Ti2TaNbO8 (Pnc2) / DFT (PBEsol) (remark: doubtful) / density of electronic states g(E) within roughly 0.4 eV on either side of the Fermi level 0.508 states/eV per atom / spin polarization P close to the Fermi level 36.91 %
RuCo (R$\bar{3}$m) / revPBE / density of electronic states g(E) within roughly 0.4 eV on either side of the Fermi level 1.380 states/eV per atom / largest on-site spin moment 1.546 Bohr magnetons
Hf$_2$Ta$_3$O$_{10}$ (C2/m) / DFT (PBE) / density of electronic states g(E) within roughly 0.4 eV on either side of the Fermi level 0.471 states/eV per atom
Sn7Ge3Si6 (Pm), -1.5% biaxial strain in the (010) plane / DFT (r2SCAN) / density of electronic states g(E) within roughly 0.4 eV on either side of the Fermi level 0.117 states/eV per atom / elastic strain energy 5.008 meV/atom / ⟨σ$_∥$⟩ (tension positive) -1.847 GPa